Within r2SCAN, Cu2ZnSnS3Se [Cc] (+1% biaxial strain in the (001) plane) is found to have a cell length a of 11.04 Å, a unit-cell parameter b of 7.890 Å, a lattice parameter c of 7.708 Å, a mass per unit volume of 4.813 g/cm3, a mean nearest-neighbor separation of 2.327 Å and a minimum first-shell distance around Se of 2.455 Å.
Within PBEsol, Co2CuAl3 [P3m1, trigonal] is found to have a cell length a of 2.666 Å, a lattice parameter c of 12.74 Å, a mass per unit volume of 5.559 g/cm3 and a mean nearest-neighbor separation of 2.508 Å.
Within r2SCAN, Nb5Au2 [I4/mmm, tetragonal] is found to have a cell length a of 3.373 Å, a lattice parameter c of 21.96 Å, a mass per unit volume of 11.41 g/cm3 and a mean nearest-neighbor separation of 2.842 Å.
Within r2SCAN, Ti5TaRu6 [Cmmm, orthorhombic] is found to have a cell length a of 4.368 Å, a unit-cell parameter b of 13.09 Å, a lattice parameter c of 6.164 Å, a mass per unit volume of 9.675 g/cm3, a mean nearest-neighbor separation of 2.660 Å and a minimum first-shell distance around Ru of 2.654 Å.
Within PBEsol, CrPt4 [P-1, triclinic] (-3.6% (100) biaxial strain) is found to have a cell length a of 3.720 Å, a unit-cell parameter b of 4.743 Å, a lattice parameter c of 4.710 Å, a mass per unit volume of 19.73 g/cm3, a mean nearest-neighbor separation of 2.615 Å and a minimum first-shell distance around Pt of 2.613 Å.
SrCa2Cr3Ni3P6 [F222, orthorhombic] (at 9 GPa) was studied in r2SCAN, where its cell length a equals 5.357 Å, its unit-cell parameter b equals 10.14 Å, its lattice parameter c equals 16.08 Å, its mass per unit volume equals 5.215 g/cm3, its mean nearest-neighbor separation equals 2.373 Å and its minimum first-shell distance around Sr equals 3.024 Å.
Fe2Mn [C2/m, monoclinic] (-1.5% axial strain in the [010] direction) was studied in PBEsol, where its cell length a equals 7.770 Å, its unit-cell parameter b equals 3.393 Å, its lattice parameter c equals 2.462 Å, its mass per unit volume equals 8.943 g/cm3, its mean nearest-neighbor separation equals 2.410 Å and its minimum first-shell distance around Mn equals 2.437 Å.
Within PBEsol, LaYAl2O6 [R32, rhombohedral] is found to have a cell length a of 5.309 Å, a lattice parameter c of 12.85 Å, a mass per unit volume of 5.998 g/cm3 and a mean nearest-neighbor separation of 1.983 Å.